With r²SCAN, we obtain for neutral antisite La on the Al sublattice (La_Al) in La2RhAl4Ge2 (C2/m) (36-atom host supercell, chemical potentials taken from the elemental phases) a formation energy E_f of 1.7 eV.

With DFT-LDA, we obtain for a neutral missing Be atom (v_Be) (12-fold site) in Be17Zr2 (R-3m) (beryllium-rich, 38 atoms/cell) (remark: doubtful: it includes the strain energy of another functional's geometry) a formation energy E_f of 2.1 eV.

Calculations on neutral antisite In on the Sr sublattice (In_Sr) (17-fold site) in Sr3Ag2In9 (C2/m) (28-atom host supercell, chemical potentials taken from the elemental phases) with r2SCAN+D3(BJ) yield a formation energy E_f of 2.4 eV.

Calculations on a neutral missing Ca atom (v_Ca) in Na3Ca2TaO6 (Fddd) (24-atom host supercell, chemical potentials taken from the elemental phases) with SevenNet-0 (machine-learned potential) yield a formation energy E_f of 8.3 eV.